{"formula": "low-density a-InGaZnO₄ (ρ = 4.75 g/cm³)", "case": "O atom (bonded to 1 In and 2 Zn; 2.85 Å from the defect) at an O vacancy holding two H (charge 0; as two H on metals; the missing O was bonded to 1 Ga and 2 Zn; nearest metals Ga at 1.8 Å, Zn at 2.0 Å, Zn at 2.8 Å, In at 2.9 Å and Ga at 3.7 Å)", "xc": "HSE06 on r²SCAN geometries", "remark": "such values missed their lab check; a learned potential made the glass", "quadrupole coupling C_Q of ¹⁷O [MHz]": 5.71}